Computed values

Calculations on a $\mathrm{Ge_{B}}$ center in AlBNP [#26] (on 1 of 8 sublattice sites) with HSE06 yield a theoretical largest spacing between adjacent energy levels near the Fermi level of 1.177 eV and a theoretical occupied-unoccupied gap of 0.000 eV.